First-principles data

Q: What does HSE06 give for a defect pair of substitutional In on the Ga site and F at an interstitial site in wurtzite GaN (P6_3mc, hexagonal) (charge 0, spin 1/2, about C1 symmetry, nucleus: Ga with 4 N at 1.93 to 1.99 Å and 1 F at 2.01 Å, 1.99 Å from the atom with the most spin) (remark: this charge is never the stable one)?
A: The ⁶⁹Ga quadrupole coupling constant is -17.0 MHz, the η_EFG is 0.77, the atomic spin population (Voronoi partitioning) is -0.008 electrons, the s-orbital spin population in the atom's PAW sphere is -0.003 electrons, the local p-channel spin population (PAW-sphere projection) is -0.008 electrons and the d-orbital spin population in the atom's PAW sphere is 0.001 electrons.

Task: estimate the r2SCAN+rVV10 result for Y/V co-substituted Pca2₁ ZrO2 (Y on 9.38% of cation sites, V on 9.38% of cation sites) (zero stress, single Zr26Y3V3O64 SQS cell, homogeneous polarization switching with polar and spacer layers interchanged) (remark: not checked against measurements; the polar phase is strongly distorted).
Answer: barrier height for polarization switching 21.3 meV per formula unit, energy offset of the reversed-polarization state from the starting state, without dopant migration 11.8 meV per formula unit and ½ΔP on switching, c-axis component 38.4 μC cm⁻²